With r2SCAN meta-GGA, we obtain for Al4B6O15 [R3] a net magnetization of 0.00 Bohr magnetons per atom.
With r2SCAN+rVV10, we obtain for WSe5 [P-1] a net magnetization of 0.00 Bohr magnetons per atom.
With r2SCAN meta-GGA, we obtain for Ga₅Fe₁₂V₆Ge [Pmmm] a modulus of rigidity of 96 GPa and an elastic modulus (E) of 240 GPa.
With r2SCAN meta-GGA, we obtain for Cr₂O₃ [R3̄c] a mass density of 5.24 g/cm³, an E_hull (compound itself excluded from the hull) of -154 meV atom⁻¹ and an atomization energy per atom of 5.53 eV per atom. Measurements on it find a density of 5.22 g/cm³ (eskolaite) and a cohesive energy of 5.5294 eV per atom (hexagonal, 0 K).